Computed values

We ran DFT (r2SCAN) on AgPd5P (space group P4/mmm) and found that its formation energy is -0.33 eV per atom. When cubic double perovskite InBiCs2Br6 is calculated with hybrid DFT (HSE06), the theoretical band gap is 0.72 eV.